Simulation summary

Boltzmann equation in r2SCAN+U run on Fe4GdBaO7 (space group P21, #4) finished: mean relative phonon linewidth at 300 K (BTE, r2SCAN+U) = 8.17 %
Boltzmann equation in r2SCAN+U run on Fe4Cu3NdO12 (space group Im-3, #204) finished: mean relative phonon linewidth at 300 K (BTE, r2SCAN+U) = 1.50 %
Boltzmann equation in r2SCAN+U run on double perovskite Ba2NiMoO6 (space group Fm-3m), temperature: 300, grain: 50 finished: mean relative phonon linewidth at 300 K (BTE, r2SCAN+U) = 1.49 %, off-diagonal share of the phonon thermal conductivity at 300 K in an r2SCAN+U BTE calculation = 4.71 %
Boltzmann equation in r2SCAN+U run on NiFe2O4 (space group P4122), temperature: 300, grain: 20 finished: mean relative phonon linewidth at 300 K (BTE, r2SCAN+U) = 1.20 %, off-diagonal share of the phonon thermal conductivity at 300 K in an r2SCAN+U BTE calculation = 2.56 %
Boltzmann equation in r2SCAN+U run on VCdCuO4 (space group Cmcm, #63) finished: mean relative phonon linewidth at 300 K (BTE, r2SCAN+U) = 15.3 %